We ran r²SCAN on HSE06 geometries on W_i in zinc-blende gallium arsenide (charge +3, spin 3/2, about Td symmetry, nucleus: As with 4 Ga at 2.45 to 2.47 Å, 6.33 Å from the atom with the most spin, mean of 24 alike) and found that its eQV_zz/h at the ⁷⁵As nucleus is 12.6 MHz and its net unpaired spin inside the atomic Voronoi polyhedron is 0.003 electrons.